DFT results

RuPSe (P2_1/c) | r2SCAN+rVV10 | formation enthalpy: -0.71 eV/atom
Zn2Fe9GaO16 (Pm) | r2SCAN+U | formation enthalpy: -1.71 eV/atom
TbTiSi (P4/nmm) | r2SCAN | formation enthalpy: -0.73 eV/atom
PbBiCuFe2Se6 (Cm) | r2SCAN | formation enthalpy: -0.40 eV/atom
CaNi5 (P6/mmm) | PBE | formation enthalpy: -0.11 eV/atom
CoCrO(AsO4) (C2/c) | HSE06 | formation enthalpy: -1.69 eV/atom
Li2PdO2 (Immm) | r2SCAN+rVV10 | formation enthalpy: -1.51 eV/atom
CsSbClF3 (I-42m) | r2SCAN+rVV10 | formation enthalpy: -2.50 eV/atom
AlSi3P (Cc) | r2SCANh | formation enthalpy: -0.09 eV/atom
Sc5Sn3 (P63/mcm) | PBE | formation enthalpy: -0.69 eV/atom
GdAu (Cmcm) | r2SCAN | formation enthalpy: -0.85 eV/atom
LiDySe2 (R-3m) | r2SCAN | formation enthalpy: -1.96 eV/atom
LuRh3IrB4 (P21/m) | r2SCAN | formation enthalpy: -0.60 eV/atom
Na7CuF9 (P1) | r2SCAN | formation enthalpy: -2.72 eV/atom
NaYTc2O6 (Pmc21) | r2SCAN | formation enthalpy: -2.31 eV/atom
BaB2S4 (Cc) | r2SCAN | formation enthalpy: -1.15 eV/atom
UPS (Imma) | r2SCAN | formation enthalpy: -1.49 eV/atom
Zn2(OH)4·3H2O (C2) | r2SCAN+rVV10 | formation enthalpy: -1.16 eV/atom
CrO(OH) (P213) | PBE | formation enthalpy: -1.51 eV/atom; vs expt.: Cr2O3(H2O) (phase not stated): formation enthalpy = -360 kcal/mol (298 K)
C5H6S2Cl2 (P2_1/m) | r2SCAN+D4 | formation enthalpy: -0.14 eV/atom
Ge2TeSe (P63mc) | r2SCAN+D4 | formation enthalpy: -0.14 eV/atom
Ni4Nb2O9 (C2/c) | r2SCAN+U | formation enthalpy: -2.01 eV/atom
Y4Co5 (C2/m) | PBE | formation enthalpy: -0.20 eV/atom
BaBiTeS2 (C2) | r2SCAN+rVV10 | formation enthalpy: -1.15 eV/atom